DFT results

the reaction SiH2Cl* → SiHCl* + H* on Rh(211) by harmonic transition-state theory on r2SCAN+rVV10//rev-vdW-DF2 (remark: the same calculation in rev-vdW-DF2 missed its lab check on barriers; the slab's lower magnetic state isn't used) → log10 of the reverse rate constant in s⁻¹ at 300 °C, per site at unit coverages 7.5
MoSi2(10-11) surface reaction SiCl4* → SiCl3* + Cl* (hexagonal crystal structure, Si-terminated slab) by harmonic transition-state theory on RPBE//rev-vdW-DF2 → log10 of the reverse rate constant in s⁻¹ at 300 °C, per site at unit coverages 0.7, log10 of the reactive sticking coefficient at 300 °C -15.3
transfer of one bromine atom from adsorbed Mo(NH)Br4 to the Mo/N-terminated β-Mo2N(001) surface to leave adsorbed Mo(NH)Br3 by harmonic transition-state theory on r2SCAN+rVV10//rev-vdW-DF2 (remark: the same calculation in rev-vdW-DF2 missed its lab check on barriers; the program warned about an electronic state) → log10 of the reverse rate constant in s⁻¹ at 300 °C, per site at unit coverages 1.1
surface step Al(C2H5)2* + CoCl2* → Al(C2H5)2Cl* + CoCl* on the Al/Co-terminated (110) face of CoAl by harmonic transition-state theory on optB88-vdW//rev-vdW-DF2 (remark: the same calculation in rev-vdW-DF2 missed its lab check on barriers; the program warned about an electronic state; the saddle has no imaginary mode on a rigid slab; close to its periodic image, so may depend on the cell's size; the saddle is only one stage's, and another may be higher; the barrier may be too low, as DFT didn't follow the whole path; DFT didn't follow the whole path) → log10 of the reverse rate constant in s⁻¹ at 300 °C, per site at unit coverages 5.8
dissociation of SiBr3Cl* into SiBr2Cl* and Br* on the Si-terminated TiSi(210) surface (lattice parameters b < c < a) by harmonic transition-state theory on RPBE//rev-vdW-DF2 (remark: the saddle is mainly another motion than the bond's breaking) → log10 of the reverse rate constant in s⁻¹ at 300 °C, per site at unit coverages -3.6, log10 of the reactive sticking coefficient at 300 °C -8.9
CCHCHCHCHC* dissociation to CHCHCHC* + CHC* on Si-terminated TiSi2 (C54) (111) by harmonic transition-state theory on rev-vdW-DF2 (remark: this method missed its lab check on barriers; the surface itself rearranges; the barrier may be far too high, as the path may not begin at the reactant's lowest pose) → log10 of the reverse rate constant in s⁻¹ at 300 °C, per site at unit coverages 6.1
the reaction MoCl5* → MoCl4* + Cl* on Mo(110) precovered with 10.7 O per nm², 1.12 nm² cell by harmonic transition-state theory on RPBE//rev-vdW-DF2 (remark: it may split as it lands; a ligand has nearly left the adsorbed molecule; the layer has a lower arrangement that the search missed; the layer rearranges into a higher form than its reference, and a lower one may exist; further bonds break past the saddle) → log10 of the reverse rate constant in s⁻¹ at 300 °C, per site at unit coverages -4.3
the reaction HBr* + O* → OH* + Br* on Si-terminated Mo3Si(110) by harmonic transition-state theory on r2SCAN+rVV10//rev-vdW-DF2 (remark: the same calculation in rev-vdW-DF2 missed its lab check on barriers; no saddle was found on the path) → log10 of the reverse rate constant in s⁻¹ at 300 °C, per site at unit coverages 3.8
*SiH3SiH2SiH2 → *SiH2SiH2 + *SiH3 on the Si-terminated (10-12) facet of TaSi2 by harmonic transition-state theory on RPBE//rev-vdW-DF2 (remark: an adsorbate has partly split) → log10 of the reverse rate constant in s⁻¹ at 300 °C, per site at unit coverages 3.8
Al(CH3)3Br* dissociation to Al(CH3)3* + Br* at the (110) surface of tungsten by harmonic transition-state theory on RPBE//rev-vdW-DF2 (remark: no saddle, as the path falls straight to the products; further bonds break past the saddle) → log10 of the reverse rate constant in s⁻¹ at 300 °C, per site at unit coverages 11.8
Ru–F bond scission in RuF* to give Ru* and F* on B-modified Ru(0001) (23.6 B adatoms per nm²), 1.02 nm² cell by harmonic transition-state theory on rev-vdW-DF2 (remark: this method missed its lab check on clean surfaces' barriers; the surface itself rearranges; the layer rearranges into a lower form than its reference; the layer has a lower arrangement that the search missed; the search may have missed a lower arrangement of the layer; only an estimate, as no saddle converged) → log10 of the reverse rate constant in s⁻¹ at 300 °C, per site at unit coverages 7.9
reaction cyclo[CH(SiCl2)CHCHCHCH]* → (Cp)* + SiCl2* on Sc/Si-terminated ScSi(010) (axes c < a < b) by harmonic transition-state theory on optB88-vdW//rev-vdW-DF2 (remark: the same calculation in rev-vdW-DF2 missed its lab check on barriers; the saddle is mainly another motion than the bond's breaking; further bonds break past the saddle) → log10 of the reverse rate constant in s⁻¹ at 300 °C, per site at unit coverages -1.9